{"formula": "InGaAlAs3", "sg": "P3m1", "xc": "DFT-PBEsol", "shear modulus (Hill average) [GPa]": 35.06, "Young's modulus (Hill average) [GPa]": 89.07, "elastic constant C11 [GPa]": 116.2, "elastic constant C12 [GPa]": 40.19, "elastic constant C13 [GPa]": 34.74}
{"formula": "Ag2FeSiS4", "sg": "Fmm2", "xc": "MACE-MPA-0 (machine-learned potential)", "shear modulus (Hill average) [GPa]": 15.20, "Young's modulus (Hill average) [GPa]": 42.08, "highest zone-centre vibration of the computed cell [cm⁻¹]": 435.9, "Poisson's ratio (Hill average)": 0.384, "longitudinal speed of sound in a polycrystal [km/s]": 4.378, "transverse speed of sound in a polycrystal [km/s]": 1.903}
{"formula": "CaZnSi2N4", "sg": "I-4", "xc": "DFT-PBEsol", "shear modulus (Hill average) [GPa]": 74.28, "Young's modulus (Hill average) [GPa]": 193.1, "elastic constant C11 [GPa]": 313.9, "elastic constant C12 [GPa]": 100.0, "elastic constant C13 [GPa]": 142.9}
{"formula": "CdLaAuGa", "sg": "F-43m", "xc": "PET-OMat-S (machine-learned potential)", "shear modulus (Hill average) [GPa]": 13.56, "Young's modulus (Hill average) [GPa]": 37.87, "elastic constant C11 [GPa]": 77.79, "elastic constant C12 [GPa]": 51.95, "elastic constant C44 [GPa]": 14.01, "Poisson's ratio (Hill average)": 0.396}
{"formula": "ordered LiTa0.5Nb0.5O3", "sg": "P1", "xc": "DFT-PBEsol", "shear modulus (Hill average) [GPa]": 34.56, "Young's modulus (Hill average) [GPa]": 89.83, "highest zone-centre vibration of the computed cell [cm⁻¹]": 776.0, "energy of mixing from LiTaO3 and LiNbO3 in the P-1 structure [meV/atom]": 0.703, "Poisson's ratio (Hill average)": 0.300, "longitudinal speed of sound in a polycrystal [km/s]": 4.819}
{"formula": "ordered In0.2Al0.8Sb", "sg": "Imm2", "xc": "PET-OMAD-S (machine-learned potential)", "shear modulus (Hill average) [GPa]": 26.43, "Young's modulus (Hill average) [GPa]": 67.32, "Poisson's ratio (Hill average)": 0.274, "Vickers hardness (empirical estimate) [GPa]": 3.991, "longitudinal speed of sound in a polycrystal [km/s]": 4.299, "transverse speed of sound in a polycrystal [km/s]": 2.400}
{"formula": "HfSi6C2Ge5", "sg": "R3m", "xc": "MACE-MPA-0 (machine-learned potential)", "shear modulus (Hill average) [GPa]": 29.11, "Young's modulus (Hill average) [GPa]": 78.35, "elastic constant C11 [GPa]": 131.7, "elastic constant C12 [GPa]": 66.36, "elastic constant C13 [GPa]": 55.01, "elastic constant C33 [GPa]": 146.1}
{"formula": "GeTa3C3Sn", "sg": "Amm2", "xc": "PET-OMat-S (machine-learned potential)", "shear modulus (Hill average) [GPa]": 30.66, "Young's modulus (Hill average) [GPa]": 84.57, "Poisson's ratio (Hill average)": 0.379, "longitudinal speed of sound in a polycrystal [km/s]": 4.113, "transverse speed of sound in a polycrystal [km/s]": 1.816, "elastic Debye temperature [K]": 236.4}
{"formula": "IrSb2", "sg": "Fm-3m", "xc": "MACE-MPA-0 (machine-learned potential)", "shear modulus (Hill average) [GPa]": 35.70, "Young's modulus (Hill average) [GPa]": 96.97, "elastic constant C11 [GPa]": 182.1, "elastic constant C12 [GPa]": 79.80, "elastic constant C44 [GPa]": 27.96, "Poisson's ratio (Hill average)": 0.358}
{"formula": "ordered Sr0.5Ca0.5LaPt4", "sg": "C2/m", "xc": "SevenNet-0 (machine-learned potential)", "remark": "doubtful: it relaxed to a cell whose proportions differ from the given one's by over 8%", "shear modulus (Hill average) [GPa]": 19.29, "Young's modulus (Hill average) [GPa]": 52.95, "highest zone-centre vibration of the computed cell [cm⁻¹]": 173.0, "energy of mixing from CaLaPt4 and SrLaPt4 in the Immm structure [meV/atom]": 1.039, "Poisson's ratio (Hill average)": 0.372, "longitudinal speed of sound in a polycrystal [km/s]": 2.821}
{"formula": "SrLaNi4", "sg": "F-43m", "xc": "PET-OMat-S (machine-learned potential)", "shear modulus (Hill average) [GPa]": 27.56, "Young's modulus (Hill average) [GPa]": 74.78, "elastic constant C11 [GPa]": 114.4, "elastic constant C12 [GPa]": 73.18, "elastic constant C44 [GPa]": 33.50, "Poisson's ratio (Hill average)": 0.357}
{"formula": "ZrTaSi", "sg": "Imma", "xc": "PET-OMAD-S (machine-learned potential)", "shear modulus (Hill average) [GPa]": 68.59, "Young's modulus (Hill average) [GPa]": 178.4, "Poisson's ratio (Hill average)": 0.301, "longitudinal speed of sound in a polycrystal [km/s]": 5.045, "transverse speed of sound in a polycrystal [km/s]": 2.693, "elastic Debye temperature [K]": 344.5}
{"formula": "CsNaOsO4", "sg": "I-4", "xc": "MACE-MPA-0 (machine-learned potential)", "shear modulus (Hill average) [GPa]": 4.66, "Young's modulus (Hill average) [GPa]": 12.78, "elastic constant C11 [GPa]": 32.70, "elastic constant C12 [GPa]": 9.45, "elastic constant C13 [GPa]": 11.38, "elastic constant C33 [GPa]": 21.93}
{"formula": "NaAuI2", "sg": "P63/mmc", "xc": "DFT-PBEsol", "shear modulus (Hill average) [GPa]": 2.26, "Young's modulus (Hill average) [GPa]": 6.32, "elastic constant C11 [GPa]": 9.28, "elastic constant C12 [GPa]": 6.04, "elastic constant C13 [GPa]": 12.01}
{"formula": "calcium cyanamide (CaCN2)", "sg": "R-3m", "xc": "DFT-PBEsol", "remark": "doubtful: it relaxed to a cell whose proportions differ from the given one's by over 8%", "shear modulus (Hill average) [GPa]": 19.26, "Young's modulus (Hill average) [GPa]": 53.20, "highest zone-centre vibration of the computed cell [cm⁻¹]": 2074, "Poisson's ratio (Hill average)": 0.381}
{"formula": "WCuPtNi", "sg": "I-4m2", "xc": "PET-OMat-S (machine-learned potential)", "shear modulus (Hill average) [GPa]": 45.43, "Young's modulus (Hill average) [GPa]": 128.1, "elastic constant C11 [GPa]": 253.1, "elastic constant C12 [GPa]": 238.2, "elastic constant C13 [GPa]": 206.3, "elastic constant C33 [GPa]": 323.6}
{"formula": "Mo3PtSe8", "sg": "R-3", "xc": "MACE-MPA-0 (machine-learned potential)", "shear modulus (Hill average) [GPa]": 53.31, "Young's modulus (Hill average) [GPa]": 138.1, "elastic constant C11 [GPa]": 177.5, "elastic constant C12 [GPa]": 77.28, "elastic constant C13 [GPa]": 78.98, "elastic constant C33 [GPa]": 186.3}
{"formula": "Na2SrPbBr6", "sg": "R3", "xc": "DFT-PBEsol", "shear modulus (Hill average) [GPa]": 6.34, "Young's modulus (Hill average) [GPa]": 17.14, "elastic constant C11 [GPa]": 27.49, "elastic constant C12 [GPa]": 16.31, "elastic constant C13 [GPa]": 15.59}
{"formula": "Mg4Pt3AuSb4", "sg": "P-43m", "xc": "DFT (r2SCAN)", "shear modulus (Hill average) [GPa]": 39.75, "Young's modulus (Hill average) [GPa]": 104.8, "highest zone-centre vibration of the computed cell [cm⁻¹]": 248.0, "Poisson's ratio (Hill average)": 0.318, "longitudinal speed of sound in a polycrystal [km/s]": 4.082, "transverse speed of sound in a polycrystal [km/s]": 2.108}
{"formula": "Cs2AuScH6", "sg": "Cm", "xc": "PET-OMat-S (machine-learned potential)", "shear modulus (Hill average) [GPa]": 5.39, "Young's modulus (Hill average) [GPa]": 14.10, "Poisson's ratio (Hill average)": 0.308, "longitudinal speed of sound in a polycrystal [km/s]": 2.284, "transverse speed of sound in a polycrystal [km/s]": 1.203, "elastic Debye temperature [K]": 141.0}
{"formula": "Pt8Pd", "sg": "I4/mmm", "xc": "PET-OMat-S (machine-learned potential)", "shear modulus (Hill average) [GPa]": 40.95, "Young's modulus (Hill average) [GPa]": 116.2, "elastic constant C11 [GPa]": 307.2, "elastic constant C12 [GPa]": 182.5, "elastic constant C13 [GPa]": 227.3, "elastic constant C33 [GPa]": 262.2}
{"formula": "ordered LaAgSi0.5Sn0.5", "sg": "P3m1", "xc": "PET-OMat-S (machine-learned potential)", "shear modulus (Hill average) [GPa]": 33.00, "Young's modulus (Hill average) [GPa]": 84.51, "elastic constant C11 [GPa]": 124.2, "elastic constant C12 [GPa]": 54.48, "elastic constant C13 [GPa]": 46.18, "elastic constant C33 [GPa]": 67.67}
{"formula": "WPtCu", "sg": "I4mm", "xc": "MACE-MPA-0 (machine-learned potential)", "shear modulus (Hill average) [GPa]": 89.76, "Young's modulus (Hill average) [GPa]": 237.7, "elastic constant C11 [GPa]": 380.3, "elastic constant C12 [GPa]": 188.3, "elastic constant C13 [GPa]": 187.3, "elastic constant C33 [GPa]": 227.7}
{"formula": "Zn3SeTeS", "sg": "Cc", "xc": "DFT (r2SCAN)", "shear modulus (Hill average) [GPa]": 29.98, "Young's modulus (Hill average) [GPa]": 77.59, "highest zone-centre vibration of the computed cell [cm⁻¹]": 299.8, "energy of mixing from Zn3SeTe2 and Zn3SeS2 in the Cc structure [meV/atom]": 21.96, "Poisson's ratio (Hill average)": 0.294, "longitudinal speed of sound in a polycrystal [km/s]": 4.469}